orthorhombic Mn4Pt2CuAg (C222) | HISS (remark: doubtful: the result may have an error that comes from the set-up or the analysis) | magnetic moment: 0.0 μ_B/atom